First-principles data

* SiH3 adsorbed on Mo(110) precovered with 10.7 F per nm², 1.12 nm² cell: rev-vdW-DF2 (remark: this method missed its lab check on clean surfaces; the layer rearranges into a higher form than its reference, and a lower one may exist; an adsorbed state may be short-lived; the layer has a lower arrangement that the search missed) ΔE_form (ref. SiH4(g) and H2(g)) -1.77 eV, coverage-induced change in adsorption energy from the clean surface (positive if weaker) 0.34 eV
* Heusler Rh2CuSn: r2SCAN + Boltzmann transport with electron-phonon scattering (remark: this method missed its lab check on Hall coefficients for a constant mean free path) ordinary Hall coefficient R0 in the weak-field limit at 295 K (negative for electron-like carriers) 3.24 ×10⁻¹⁰ m³/C, lattice-scattering-limited Hall mobility at 295 K 70 cm²/Vs
* Al2O3/In0.5Ga0.5As(001) stack (cation-terminated substrate), O atom (bonded to 3 Al at 1.79 to 1.81 Å; 2.5 Å from the defect's centre; 2.6 Å into the amorphous Al2O3 from the interface) at an O vacancy (charge +2; 3.3 Å into the amorphous Al2O3 from the interface) in a stack: PBEsol ΔSCF on HSE06 geometries (remark: atoms' shifts narrowly missed their lab check; one small model of the interface; the alloy is an ordered stand-in) O 1s binding energy shift relative to the average inside the defect-free amorphous Al2O3 1.16 eV, ΔE_init(O 1s) relative to the mean binding energy inside defect-free a-Al2O3 1.34 eV, final-state shift ΔEFS(O 1s) vs. the mean line inside a-Al2O3 without the defect -0.18 eV
* monoclinic (P21/c) Hf0.5Zr0.5O2 with Er on 6.25% of the cation sites and compensating vacancies on 1.56% of the O sites, clamped to the polar phase's (111) plane at +2% biaxial strain, in its own lowest orientation, one quasi-random Hf15Zr15Er2O63 cell: DFT (PBEsol) (remark: not checked against measurements) minimum pseudocubic lattice parameter 4.971 Å, intermediate-length cell edge in the pseudocubic setting 5.128 Å, pseudocubic long-axis length 5.322 Å
* hexagonal Ti (11-24) surface (P63/mmc), unreconstructed (0001) vicinal: LDA on rescaled PBEsol geometries (remark: not checked against measurements) electron work function 3.5 eV [experimental value: Ti (hcp, P63/mmc): work function 4.33 eV]
* amorphous MoO3 with an OH density of 4.1 nm⁻², as a model of native Mo oxide, acetylacetone (enol) adsorbed, surface cell area 1.46 nm²: r2SCAN+rVV10 (remark: a structure isn't fully relaxed; one patch of a glass that a learned potential made) shortest distance from the molecule's O to the surface's Mo 2.24 Å, shortest distance from the molecule's H to the surface's O 2.02 Å, largest C-O bond stretch on adsorption 4 %, Bader net charge of the adsorbate 0.17 e
* reaction Ta(CH3)3Cl2(g) + 5 Al(CH3)3(g) → Al3Ta(s) + 3/2 Al(CH3)2Cl(g) + 1/2 AlCl(g) + 15 CH3(g): rev-vdW-DF2 (remark: this method missed its lab check, putting depositions too far uphill) electronic contribution to the reaction energy 25.12 eV, reaction free energy ΔG(T = 200 °C, pi = 1 bar for each gas) 16.90 eV, reaction free energy ΔG(T = 300 °C, pi = 1 bar for each gas) 15.45 eV, reaction free energy ΔG(T = 400 °C, pi = 1 bar for each gas) 14.03 eV
* CsCl-type IrAl(110) with one adsorbed S atom per cell, 101 Å² surface cell: PBEsol + Boltzmann transport (remark: the same calculation in r2SCAN missed its lab check on pure metals; a wider cell would probably scatter more) 1 - p (0 for a specular surface) 0.338, direction-averaged (ρ − ρ_bulk)·d per surface of a thick film 13.81 μΩ cm nm, thickness-normalised excess resistivity Δρ·d for one surface of a thick film, current in the [001] direction 7.56 μΩ cm nm, thickness-normalised excess resistivity Δρ·d for one surface of a thick film, current in the [1-10] direction 19.86 μΩ cm nm, diffuse electron scattering cross section per defect 10.7 Å², excess ρ·t over the clean surface for a normalized defect density of 1 nm⁻² 4.37 μΩ cm nm